crystal & space group & functional & calculated band gap [eV] \\
\hline
orthorhombic NiCu5Al6 & Cmmm & HSE06 & 0.00 \\